gas-phase dissociative ionization e⁻ + Mo(NMe2)4 → Mo(NMe2)3 + NMe2⁺ (rearranged) + 2 e⁻ by r2SCAN-D4//ωB97X-D3(BJ) (remark: not checked against measurements) => thermochemical threshold Eth(0 K) 8.72 eV
the gas-phase dissociative electron attachment e⁻ + WCl5(OtBu) → WCl4(OtBu)⁻ + Cl by B2GP-PLYP-D3(BJ)//ωB97X-D3(BJ) (remark: not checked against measurements) => thermochemical threshold Eth(0 K) 0.01 eV
gas-phase ion-pair formation e⁻ + W(CO)4(NMe3) → W(CO)3(NMe3)⁻ + CO⁺ + e⁻ by r2SCAN-D4//ωB97X-D3(BJ) (remark: not checked against measurements) => thermochemical threshold Eth(0 K) 14.84 eV
gas-phase ion-pair formation e⁻ + Ru(vtms)(CO)3 → Ru(vtms)(CO)2⁻ + CO⁺ + e⁻, vtms: vinyltrimethylsilane by r2SCAN-D4//ωB97X-D3(BJ) (remark: not checked against measurements) => thermochemical threshold Eth(0 K) 13.82 eV